Simulation summary

r²SCAN molecular dynamics predicts that the recoil ejection of AlCl from the surface of reconstructed OH-terminated amorphous Al2O3 surface with 0.9 HCl/nm² added (kick along the outward normal to the group fragment of 1 Al and 1 Cl as a whole, which has 4 Al-O bonds to the surface and whose Al lies 2.50 Å below the highest atom, 1.11 nm² cell at 0 K, one trajectory after a recoil of 20.39 eV) (remark: a learned potential made the glass) has a kinetic energy of the fragment of 1 Al and 1 Cl along the normal (at 65.42 fs) of 4.39 eV, a kinetic energy of the fragment of 1 Al and 1 Cl along the normal (at 80.42 fs) of 3.93 eV and a kinetic energy of the fragment of 1 Al and 1 Cl along the normal (at 93.92 fs) of 3.61 eV.